First-principles data

RbNbSBr4 (space group C2, no. 5)
functional: HSE
theoretical band gap: 2.59 eV

FrBiF6 (space group R-3, no. 148)
functional: HSE
theoretical band gap: 5.14 eV

Cs2KInSb2 (space group Ibam, no. 72)
functional: HSE
theoretical band gap: 1.50 eV

La5Sn3Se (space group P6_3/mcm, no. 193)
functional: r²SCAN
theoretical band gap: 0.00 eV

AcMgPtZn2 (space group Imm2, no. 44)
functional: r²SCAN
theoretical band gap: 0.00 eV

RbLiRuO4 (space group P6_3, no. 173)
functional: r²SCAN
theoretical band gap: 1.35 eV

Sr2CaV2O8 (space group R-3m, no. 166)
functional: HSE
theoretical band gap: 5.24 eV

In3AsSe2S (space group Pmn2_1, no. 31)
functional: r²SCAN+rVV10
theoretical band gap: 0.50 eV

Tl2GaVCl6 (space group P-1, no. 2)
functional: HSE
theoretical band gap: 2.07 eV

Li6Co2O7 (space group P-1, no. 2)
functional: HSE
theoretical band gap: 2.37 eV

CuNi4Se8 (space group F-43m, no. 216)
functional: r²SCAN
theoretical band gap: 0.00 eV

Li4YbN2 (space group I4_1/amd, no. 141)
functional: HSE
theoretical band gap: 0.79 eV